Calculated properties

CO adsorbed on Si-terminated tetragonal MoSi2(112) precovered with 15.7 Si per nm², 1.65 nm² cell by RPBE//rev-vdW-DF2 (remark: the same calculation in rev-vdW-DF2 missed its lab check on clean surfaces; the surface itself rearranges; the layer rearranges into a lower form than its reference; the search may have missed a lower arrangement of the layer; the layer is metastable; the clean surface's cell may differ in width) -> ΔE_ads relative to the clean surface (positive = weaker adsorption) -0.32 eV
otherwise H-covered Si(110), band of the Si-Cl stretch of Cl bonded to Si (mixed with the motion of the slab's own bonds; 2 modes per cell) at the reacting site after the step SiH2Cl2(g) → SiH2Cl* + Cl* (at two bonded surface atoms (bare Si and bare Si)), 1.3 nm² cell by PBEsol (remark: the product may have lower forms) -> mean harmonic wavenumber weighted by IR intensity 527 cm⁻¹
monoclinic ZrO2 [P21/c], vacancy of O, on the O site with 4 Zr neighbours at a mean 2.21 Å, net spin 1 μB at charge +1 and 0 μB at charge 0, in a metastable form at charge +1 by r²SCAN (remark: such energies were too low in their lab check) -> vertical photoluminescence energy for electron capture at charge +1 0.41 eV, vertical optical transition energy for electron ionization at q = 0 2.05 eV
*SiH2N(C(CH3)(NCH(CH3)2))(CH(CH3)2) → *SiHN(C(CH3)(NCH(CH3)2))(CH(CH3)2) + *H step on copper (111) by optB88-vdW//rev-vdW-DF2 (remark: not checked against measurements) -> energy of reaction with all species adsorbed separately 0.28 eV